When a sheet of LiC12 is calculated with PBEsol, the near-Fermi-level density of states (DOS, window half-width ≈ 0.2 eV) is 0.171 states/eV per atom. When Mn2Ga2Si (space group #164) (collinear AFM, moments changing sign from one (11-20) plane to the next) is calculated with PBEsol, the volume is 13.8 Å³/atom. We ran r2SCAN+rVV10 on Bi3SbS2Te4 (space group #160) and found that its calculated electronic band gap is 0.85 eV. When Pd9Ni2Au (space group P4/mmm) is calculated with r2SCAN, the near-Fermi-level density of states (DOS, window half-width ≈ 0.4 eV) is 1.168 states/eV per atom, the spin polarisation near the Fermi level is -47.77 % and the largest on-site spin moment is 1.122 μ_B. When Ba2Cu2Cr2TeS5 (space group #6) is calculated with PBEsol, the Debye temperature from elastic constants is 298.5 K. We ran r2SCAN on AgAl2Te4 (space group P-42m) and found that its compression modulus is 32 GPa. We ran MS0 on NaAlW2O8 (space group P-3m1) and found that its E_form is -2.41 eV/atom. When vanadium monoselenide (VSe) (space group #194) is calculated with r2SCAN (remark: not the ground state), the near-Fermi-level density of states (DOS, window half-width ≈ 0.2 eV) is 0.089 states/eV per atom, the spin polarisation near the Fermi level is 36.06 % and the largest on-site spin moment is 2.716 μ_B.